Simulation summary

We ran GGA-PBEsol on Ga4TlRb3Se4Te4 in C222, orthorhombic and found that its mean Rb–neighbor distance (10 nearest neighbors) is 3.542 Å.

We ran GGA-PBE on RbKH2In2B2P4O18 in P1, triclinic and found that its mean Rb–neighbor distance (10 nearest neighbors) is 3.059 Å.